With r2SCAN+rVV10, we obtain for tricarbonyl(cycloheptatriene)molybdenum adsorbed on a-Si3N4 with 4.3 NH2/nm² and 4.3 NH/nm² (cell footprint 1.16 nm²) (remark: not checked against measurements; one patch of a glass that a learned potential made; the slab has a lower form) an adsorption energy of the intact molecule, negative when bound of -0.92 eV. With r2SCAN+rVV10, we obtain for methoxo(methyl)bis(methylcyclopentadienyl)hafnium adsorbed on a full inhibitor layer of acetylacetone (enol) (bound by Hacac → C5H7O2* + ½ H2; 2.5 per nm²) on bare Ru(0001) slab (cell footprint 1.57 nm²) (remark: not checked against measurements) an adsorption energy of the intact molecule, negative when bound of -1.01 eV. With optB88-vdW//r2SCAN+rVV10, we obtain for H2 adsorbed on amorphous Al2O3 substrate (OH density 7.2/nm²) after the Ru(tmm)(CO)3 precursor chemisorbs on O-H* without ligand loss to give O-Ru(CO)3(tmm·H)* (cell footprint 1.11 nm²) (remark: not checked against measurements; one patch of a glass that a learned potential made; the precursor's own reaction is doubtful; the slab has a lower form) an adsorption energy of the intact molecule, negative when bound of -0.16 eV. With HSE06-D3(BJ)//r2SCAN+rVV10, we obtain for HfCl4 adsorbed on a full inhibitor layer of iodoethane (bound by EtI → C2H5* + I*; 1.7 per nm²) on amorphous HfO2 with 6.7 OH per nm² (1.19 nm² cell) (remark: not checked against measurements; includes a rearrangement of the surface; one patch of a glass that a learned potential made) an adsorption energy of the intact molecule, negative when bound of -1.91 eV. With r2SCAN+rVV10, we obtain for bis(2,4-dimethylpentadienyl)ruthenium adsorbed on amorphous SiO2 with 4.1 OH per nm² (1.45 nm² cell) (remark: not checked against measurements; one patch of a glass that a learned potential made; the slab has a lower form) an adsorption energy of the intact molecule, negative when bound of -1.28 eV. With rev-vdW-DF2//r2SCAN+rVV10, we obtain for trimethylaluminium adsorbed on a full inhibitor layer of acetic acid (bound by AcOH → C2H3O2* + ½ H2; 7.4 per nm²), less one molecule per cell, on bare W(110) (1.48 nm² cell) (remark: not checked against measurements; a better pose may have been missed; the inhibitors move aside, over an unknown barrier) an adsorption energy of the intact molecule, negative when bound of 0.00 eV. Calculations on H2 adsorbed on a full inhibitor layer of 3-hexyne (bound by hexyne → C6H9* + ½ H2; 3.3 per nm²) on bare Mo(110) slab (cell footprint 1.54 nm²) with rev-vdW-DF2//r2SCAN+rVV10 (remark: r2SCAN+rVV10 missed its lab check on layers' densities and losses; the reference surface relaxed to a lower form) yield an adsorption energy of the intact molecule, negative when bound of -0.07 eV. With rev-vdW-DF2//r2SCAN+rVV10, we obtain for MoOCl4 adsorbed on a full inhibitor layer of acetic acid (bound by AcOH → C2H3O2* + ½ H2; 5.6 per nm²) on bare TiN(100) (1.78 nm² cell) (remark: not checked against measurements; the adsorbed precursor is ionized, so this holds only at about one per cell) an adsorption energy of the intact molecule, negative when bound of -1.72 eV.